At the PBEsol ΔSCF on r2SCAN+rVV10 geometries level, a surface Ti atom (bonded to 5 N, and to N of the adsorbate; 0.2 Å above the adsorbate-free surface's top heavy atom) beside the adsorbed product of the step Zr(NMe2)4 → Zr(NMe2)3* + NMe2* on bare TiN (100) substrate (θ = 0.86 nm⁻²) (remark: its lab check passed, but had no case like this; the program warned about the relaxation's electronic state; the product may have lower forms) shows a Ti 2p3/2 chemical shift referenced to the substrate's own Ti 2p3/2 line of 0.40 eV. At the PBEsol ΔSCF on r2SCAN+rVV10 geometries level, a Ti atom (in Cl3Ti; bonded to 3 Cl, and to Si of the surface) of the adsorbed product of the step Si-H* + TiCl4 → Si-TiCl3* + HCl on Si0.5Ge0.5(100)-(2×1), with one H on each dimer atom (coverage 0.82 per nm²) (remark: not checked against measurements; one random arrangement of the alloy; the product may have lower forms; less sure, as electrons probably drifted into a level that the hole pulls down; less sure for a transition metal in a compound) shows a Ti 2p3/2 CLS relative to Ti coordinated to 4 Cl in an isolated TiCl4 molecule of -3.97 eV. At the RPBE ΔSCF on r2SCAN+rVV10 geometries level, a surface Ti atom (bonded to 8 Si, and to 5 C of the adsorbate; 0.4 Å above the adsorbate-free surface's top heavy atom) beside intact adsorbed HfCp(NMe2)3 on clean (001)-oriented C54 TiSi2 surface (θ = 0.64 nm⁻²) (remark: its lab check passed, but had no case like this; the thin slab distorts; the surface is metastable, as it has a lower form; partly dissociated, with a bond stretched by over 18%; at best metastable, as a reacted form is lower) shows a Ti 2p3/2 chemical shift referenced to the substrate's own Ti 2p3/2 line of 0.85 eV. At the r2SCAN ΔSCF on r2SCAN+rVV10 geometries level, a Ti atom (bonded to 4 O, and to O of the surface) of intact adsorbed Ti(OMe)4 on O-covered Ir(111) (0.25 ML, fcc sites, 2×2) (θ = 0.98 nm⁻²) (remark: not checked against measurements; a bond of the surface opens; less sure for a transition metal in a compound) shows a core-level Ti 2p3/2 binding-energy shift (relative to Ti bonded to 4 O in gaseous Ti(OMe)4, after adding the adsorbate-free surface's work function) of -1.09 eV, an initial-state part of the Ti 2p3/2 shift (relative to Ti bonded to 4 O in gaseous Ti(OMe)4, after adding the adsorbate-free surface's work function) of 1.66 eV and a final-state (screening) part of the Ti 2p3/2 shift (relative to Ti bonded to 4 O in gaseous Ti(OMe)4, after adding the adsorbate-free surface's work function) of -2.75 eV. According to r2SCAN ΔSCF on r2SCAN+rVV10 geometries, a surface Ti atom (bonded to 5 O and H; 0.9 Å below the adsorbate-free surface's top heavy atom) beside intact adsorbed trisilylamine on pristine anatase TiO2(101) (θ = 0.86 nm⁻²) (remark: its lab check passed, but had no case like this; at best metastable, as a reacted form is lower; less sure, as electrons probably drifted into a level that the hole pulls down; less sure for a transition metal in a compound) has a Ti 2p3/2 chemical shift referenced to the substrate's own Ti 2p3/2 line of -0.15 eV and a final-state term of ΔE_B(Ti 2p3/2) relative to the substrate peak of 0.18 eV. At the HSE06 ΔSCF on r2SCAN+rVV10 geometries level, a Ti atom (bonded to 4 O, and to O of the surface) of intact adsorbed Ti(OEt)4 on hydroxylated (0001) surface of α-Al2O3 with a bridging OH density of 15.3 nm⁻² (θ = 0.73 nm⁻²) (remark: not checked against measurements; less sure, as electrons probably drifted into a level that the hole pulls down; less sure for a transition metal in a compound) shows a core-level Ti 2p3/2 binding-energy shift (relative to Ti bonded to 4 O in gaseous Ti(OEt)4) of -0.26 eV. According to r2SCAN ΔSCF on r2SCAN+rVV10 geometries, a Ti atom (bonded to 4 O, and to N of the surface) of intact adsorbed Ti(OiPr)4 on bare (0001) face of beta-Si3N4 (θ = 0.67 nm⁻²) (remark: not checked against measurements; the surface is metastable, as it has a lower form; less sure, as electrons probably drifted into a level that the hole pulls down; less sure for a transition metal in a compound) has a core-level Ti 2p3/2 binding-energy shift (relative to Ti bonded to 4 O in gaseous Ti(OiPr)4) of 0.75 eV and a final-state (screening) part of the Ti 2p3/2 shift (relative to Ti bonded to 4 O in gaseous Ti(OiPr)4) of -1.71 eV. At the r2SCAN ΔSCF on r2SCAN+rVV10 geometries level, a Ti atom (bonded to 4 Cl, and to 2 N of the surface) of intact adsorbed TiCl4 on AlN(10-10) with one NH2 adsorbed at each top-layer Al site and one H at each top-layer N site (θ = 1.08 nm⁻²) (remark: not checked against measurements; less sure, as electrons probably drifted into a level that the hole pulls down; less sure for a transition metal in a compound) shows a Ti 2p3/2 CLS relative to Ti coordinated to 4 Cl in an isolated TiCl4 molecule of -3.18 eV and a core-hole screening part of the Ti 2p3/2 CLS relative to Ti coordinated to 4 Cl in an isolated TiCl4 molecule of -1.67 eV. At the HSE06 ΔSCF on r2SCAN+rVV10 geometries level, a Ti atom (in C4H12N2Ti; bonded to 2 N, and to 2 O of the surface) of the adsorbed product of the step O-H* + O-Ti(NMe2)3* → (O)2Ti(NMe2)2* + HNMe2 (earlier: Ti(NMe2)4 binds at O-H and loses NMe2 as HNMe2) on hydroxylated h-La2O3(0001) with 10.0 OH nm⁻² (θ = 0.83 nm⁻²) (remark: not checked against measurements; one of several forms of this termination; the surface is metastable, as it has a lower form; the product may have lower forms; a little less sure, as it converged slowly; less sure for a transition metal in a compound) shows a core-level Ti 2p3/2 binding-energy shift (relative to Ti bonded to 4 N in gaseous Ti(NMe2)4) of -0.93 eV. At the PBEsol ΔSCF on r2SCAN+rVV10 geometries level, a Ti atom (in C9H21O3Ti; bonded to 3 O, and to 3 O of the surface) of the adsorbed product of the step O-H* + Ti(OiPr)4 → O-Ti(OiPr)3* + iPrOH on a-Ta2O5 (4.7 OH/nm²) (θ = 0.79 nm⁻²) (remark: not checked against measurements; one small patch, and a learned potential made the glass; the surface is metastable, as it has a lower form; the product may have lower forms; less sure for a transition metal in a compound) shows a core-level Ti 2p3/2 binding-energy shift (relative to Ti bonded to 4 O in gaseous Ti(OiPr)4) of 0.01 eV.